First-principles data

| compound | symmetry | case | functional | remark | result |
|---|---|---|---|---|---|
| gas-phase dissociative ionization e⁻ + ZrCp(NH2) → Zr(NH2)⁺ + Cp + 2 e⁻ | - | - | ωB97M-V//ωB97X-D3(BJ) | not checked against measurements | thermodynamic threshold (T = 0 K) 10.51 eV |
| a C dangling bond (backed by three Si, a C adatom over a second-layer C) near the interface of SiO2 on the polar faces of 4H-SiC (model 2) | - | 0.4 Å into the amorphous SiO2 from interface 1, the Si face, (0001), of 4H-SiC against SiO2 | HSE06 | one site in one model; this method missed its lab check | trap energy E_T − E_V for the +1/0 transition, with E_V of 4H-SiC 2.53 eV; depth of the +1/0 charge transition level below the conduction band edge of 4H-SiC 0.61 eV; (+1/0) charge transition level above the VBM of amorphous SiO2 4.79 eV; conduction band minimum of amorphous SiO2 minus the (+1/0) charge transition level 2.69 eV |
| wurtzite GaN with Zn on 6.25% of the cation sites and W on 2.08% of the cation sites | - | stress-free, one quasi-random Ga44Zn3WN48 cell | PBEsol | not checked against measurements | thickness-mode electromechanical coupling coefficient kt² 1.4 % |
| Hf_Zr defect in a free-standing 1T-ZrS2 monolayer | - | - | r2SCAN+rVV10 with spin–orbit coupling | such values missed their lab check | transition level (+2/0) above E_v -0.49 eV; transition level (+2/0) below E_c 1.99 eV; ε(+2/0) − E_vac -7.25 eV |
| w-AlN:In with In at 16.7% of cation sites | - | (0001) film, ε_xx = ε_yy = 0%, single SQS cell (Al40In8N48) | PBEsol | the same calculation in HSE06 missed its lab check | computed band gap E_g (counting any defect levels) 2.8 eV |
| amorphous InGaZnO4 | - | O atom (bonded to 1 In, 2 Ga and 1 Zn at 1.86 to 2.29 Å), undefected host, quenched structure no. 5 | r2SCAN with semicore states | such values missed their lab check; a learned potential made the glass | ¹⁷O quadrupolar coupling constant C_Q -3.32 MHz |
| pristine amorphous HfO2 surface | - | etch step HCl(g) → Cl (on 1 Hf) + H (on 1 O) (HCl splitting its H-Cl bond, starting over Hf and O), 1.19 nm² surface cell | r2SCAN+rVV10 | one patch of a glass that a learned potential made | zero-point energy correction to the pre-reaction adsorption energy 0.04 eV; zero-point vibrational energy correction to the reaction energy, separated reactants to product 0.14 eV |
| pristine Ru(0001) | - | reaction Ru(EtCp)(NC4H4) → C11H12NRu* + H* (by C-H scission; Ru(EtCp)(NC4H4) = (ethylcyclopentadienyl)(pyrrolyl)ruthenium) at a full inhibitor layer of (dimethylamino)trimethylsilane (bound by SiMe3(NMe2) → SiC5H14N* + ½ H2; 1.9 per nm²), A = 1.57 nm², P = 10 Pa | transition-state theory on r2SCAN+rVV10 | not checked against measurements; from a constrained structure, not a true saddle; the inhibitors move aside, over an unknown barrier; the top may be a constrained point on the way into the layer; with estimated vibrations | Arrhenius activation energy of the surface reaction starting from the adsorbed state at 250 °C 0.79 eV; log10(A / s⁻¹) for the reaction from the adsorbed state at 250 °C 12.1; decadic logarithm of the rate coefficient in s⁻¹ for reaction out of the adsorbed state at 250 °C 4.4; base-10 logarithm of the reverse rate coefficient in s⁻¹ at 250 °C 1.4; log10 of the reactive sticking probability at 250 °C -7.7 |
| gaseous HfI2 | - | name: hafnium diiodide | B2GP-PLYP-D3(BJ)//ωB97X-D3(BJ) | - | electronic energy difference (triplet minus singlet) 0.26 eV |
| zirconium–rhodium neutral-atom pair in isolation | - | lowest-energy state found, with respect to the isolated atoms | scalar-relativistic CCSD(T) | not checked against measurements | interaction potential at an internuclear distance of 1.6 Å 2.451 eV; interaction potential at an internuclear distance of 1.8 Å -3.431 eV |
| TiAlN2 | I4_1/amd | F bound to the Al vacancy, F next to 1 Al and 2 Ti and 4 N, one Ti atom moved from its own site to a site of Al, including the vacancy's formation, F taken from F2 gas, removed Al referred to the pure element | r2SCAN+rVV10 on rescaled r2SCAN geometries | not checked against measurements | solution energy E_sol excluding zero-point energy 1.51 eV; solution energy E_sol with r²SCAN ZPE 1.55 eV |
| bare Mo(110) surface | - | surface Mo atom (bonded to 10 Mo, and to N of the adsorbate; 0.1 Å above the adsorbate-free surface's top heavy atom; one of 2 alike) beside intact adsorbed imidazole, surface coverage 0.89 nm⁻² | r2SCAN on r2SCAN+rVV10 geometries | - | atoms-in-molecules (AIM) charge on Mo in the ground state 0.27 e; QTAIM charge of Mo in the presence of the core hole, including the hole's charge -0.17 e |
| amorphous 3:1:2 indium-gallium-zinc oxide | - | H atom (neighbours In at 1.76 Å (which has 3 O), In at 2.29 Å (5 O); nearest O at 2.50 and 3.04 Å) at an O vacancy holding two H (charge +2; as one H on metal and a hydroxyl; the missing O was bonded to 2 In and 1 Ga; nearest metals In at 2.1 Å, In at 2.4 Å, Ga at 2.4 Å, Ga at 3.2 Å and Zn at 3.5 Å) | r2SCAN | such values missed their lab check, which had only other elements; a learned potential made the glass | electric quadrupole coupling constant C_Q of the ²H nucleus 0.062 MHz; quadrupole asymmetry parameter η 0.10 |
| w-AlN:B with B at 16.7% of cation sites | - | (0001) film, ε_xx = ε_yy = 0%, single SQS cell (Al40B8N48) | r2SCAN+rVV10 | not checked against measurements | static k value perpendicular to the c-axis at fixed strain 8.67; static dielectric constant along c at fixed strain 10.05 |
| gas-phase ion-pair formation e⁻ + Br2 → Br⁺ + Br⁻ + e⁻ | - | parent molecule: bromine | r2SCAN-D4//ωB97X-D3(BJ) | not checked against measurements | thermodynamic threshold (T = 0 K) 10.47 eV |
| TS of the ligand exchange WOCl4(g) + SiH2I2(g) → WOCl3I(g) + SiH2ClI(g) | - | reaction path with 2S+1 = 1 | ωB97X-D3(BJ) | - | d(W–Cl) of the breaking bond 2.68 Å; Mayer bond index of the breaking W···Cl bond 0.43; d(Si–I) of the breaking bond 2.69 Å; Mayer bond index of the breaking Si···I bond 0.66; W···I separation in the nascent bond 2.76 Å; Mayer bond order (MBO) of the W–I bond being formed 0.71 |
| AlCl3 adsorbate on a clean RuO2(110) substrate | - | not dissociated, surface concentration 0.85E14 cm-2 | r2SCAN+rVV10 | the slab's magnetism is unchecked; the slab's magnetism is probably much exaggerated | deformation energy of the surface 0.93 eV; deformation energy of the adsorbate 2.58 eV; interaction energy of the deformed adsorbate and surface -6.71 eV; nonlocal dispersion component of E_ads -0.55 eV; change in zero-point vibrational energy on adsorption 0.04 eV; highest harmonic wavenumber of the adsorbate 568 cm⁻¹ |
| amorphous In-Zn oxide (In:Zn = 1:5) | - | Zn atom (neighbours O at 1.94, 1.94 and 1.95 Å; H at 1.64 Å; nearest metal Zn at 2.97 Å; 1.64 Å from the defect) at interstitial H (charge -1; as H on metal; nearest metals Zn at 1.6 Å, Zn at 1.7 Å, Zn at 2.4 Å, Zn at 2.6 Å and Zn at 3.1 Å) | HSE06 on r2SCAN geometries | such values missed their lab check; a learned potential made the glass; usually not the lowest form at this charge | zinc-67 quadrupolar coupling C_Q -8.2 MHz; quadrupole asymmetry parameter η 0.35 |
| Ru(EtCp)2 adsorbed on AlN(0001), with NH2 on three in four of the top Al atoms and NH3 on the rest | - | coverage 1.00 per nm², intact | r2SCAN+rVV10 | the slab has an unscreened polarization field | closest nonbonded H···H contact between adsorbate and surface 2.12 Å; largest Δd(Ru-C) on adsorption 0.011 Å |
| layered hexagonal (held flat) GaN with Zn on 4.17% of the cation sites and Ti on 4.17% of the cation sites | - | stress-free, one quasi-random Ga44Zn2Ti2N48 cell | HSE06 on r2SCAN+rVV10 geometries | this method missed its lab check | computed band gap E_g (counting any defect levels) 2.8 eV |
| amorphous SiO2 dried to 1.4 free OH per nm², with strained Si atoms exposed | - | reaction O-H* + SiHCl3 → O-SiHCl2* + HCl, A = 1.45 nm², P = 10 Pa | transition-state theory on optB88-vdW//r2SCAN+rVV10 | r2SCAN+rVV10 missed its lab check on sticking probabilities; a higher saddle may lie on the way; one patch of a glass that a learned potential made; the slab has a lower form; with estimated vibrations | decadic logarithm of the rate coefficient in s⁻¹ for reaction out of the adsorbed state at 250 °C 2.4 |
| Ta(cyclo[CCHCHCHCH])* → Ta* + cyclo[CCHCHCHCH]* on Si-terminated TaSi2(10-12) | - | - | r2SCAN+rVV10//rev-vdW-DF2 | this method puts whole depositions too far uphill | energy change of the surface reaction, each species adsorbed on its own 2.14 eV |
| bare NiSi(010), in the setting Pnma, whose b is the shortest axis | - | surface Si atom (bonded to 4 Ni and Si, and to C of the adsorbate; level with the adsorbate-free surface's top heavy atom) beside intact adsorbed CF3COOH, coverage 0.89 per nm² | r2SCAN on r2SCAN+rVV10 geometries | the thin slab distorts; the surface is metastable, as it has a lower form; at best metastable, as a reacted form is lower | atoms-in-molecules (AIM) charge on Si in the ground state 0.84 e; QTAIM charge of Si in the presence of the core hole, including the hole's charge -0.03 e |
| Ni2Al3 | P-3m1 | point defect W_Al, Al 2d site | LAK + defect scattering theory | not checked against measurements | direction-averaged residual resistivity per atomic percent in the dilute limit 36.4 μΩ cm per at.% |
| surface reaction CH2CCHCC_ads → CHCCHCC_ads + H_ads on NiAl(110), Al/Ni termination | - | - | rev-vdW-DF2 | this method missed its lab check | forward activation barrier from the adsorbed reactant 1.13 eV |
| CH3NCH2* on Si-terminated C54-TiSi2(111) | - | - | detailed balance with unit sticking on r2SCAN+rVV10//rev-vdW-DF2 | the same calculation in rev-vdW-DF2 missed its lab check on binding energies | log10 of the rate constant for desorption in s⁻¹ at 200 °C -1.4; log10 of the rate constant for desorption in s⁻¹ at 300 °C 1.9; log10 of the rate constant for desorption in s⁻¹ at 400 °C 4.3 |
| amorphous In-Ga-Zn oxide (In:Ga:Zn = 2:1:2) | - | O atom (neighbours Ga at 2.00 Å (which has 5 O), Zn at 2.15 Å (5 O), In at 2.16 Å (4 O), In at 2.44 Å (6 O); 3.36 Å from the defect) at an O vacancy (charge +1; the missing O was bonded to 3 In and 1 Zn; nearest metals In at 2.0 Å, Zn at 2.1 Å, In at 2.2 Å, In at 2.6 Å and Zn at 3.6 Å) | HSE06 on r2SCAN geometries | a learned potential made the glass; this form is never the stable one in HSE06 | site-projected s spin magnetisation (PAW sphere) 0.004 electrons; p-electron spin moment of the atom within its PAW sphere 0.043 electrons |
| a single Mo adatom on Co(0001) under 1.5% of biaxial compression | - | - | r2SCAN+rVV10 | not checked against measurements | minimum activation energy for surface diffusion by hopping 0.203 eV |
| amorphous 1:3:2 indium-gallium-zinc oxide | - | O atom (bonded to 2 Ga and 1 Zn at 1.84 to 1.96 Å), undefected host, quenched structure no. 2 | LAK on r2SCAN geometries | such values missed their lab check; a learned potential made the glass | ¹⁷O quadrupolar coupling constant C_Q 5.30 MHz |
| AbA-CaC-stacked bilayer of Janus H-MoSTe (S-Mo-Te, bottom to top) on WSe2 | - | site order bottom to top, uppercase = anion, coherently strained layers | LDA | not checked against measurements | E_v vs. top-surface vacuum level -3.784 eV; vacuum-aligned CBM (top-side vacuum reference) -3.543 eV |
| H on Se's site in free-standing monolayer GaSe | - | - | HSE06 | such values missed their lab check | donor level (+1/0) above E_v 1.43 eV; donor level (+1/0) below E_c 1.41 eV; ε(+1/0) − E_vac -4.88 eV; acceptor level (0/−1) above E_v 1.58 eV; acceptor level (0/−1) below E_c 1.27 eV; ε(0/-1) − E_vac -4.74 eV |
| CuAu-I ordered InGaAs2 | P-4m2 | point defect H_i, chemically ordered alloy, most stable configuration at every charge state | HSE06 | not checked against measurements | change in defect formation energy at -1.5% volumetric strain under hydrostatic deformation, charge state +1, Fermi level at the VBM 91 meV; change in defect formation energy at +1.5% volumetric strain under hydrostatic deformation, charge state +1, Fermi level at the VBM -88 meV; change in defect formation energy at -2% biaxial strain in the (001) plane for charge state +1, with the Fermi level at the VBM 219 meV; change in defect formation energy at +2% biaxial strain in the (001) plane for charge state +1, with the Fermi level at the VBM -183 meV; formation enthalpy change of the defect in charge state +1 with uniaxial loading along the tetragonal-cell [100] direction to -1% strain, preferred orientation, Fermi energy at the valence-band edge 72 meV; formation enthalpy change of the defect in charge state +1 with uniaxial loading along the tetragonal-cell [100] direction to +1% strain, preferred orientation, Fermi energy at the valence-band edge -40 meV |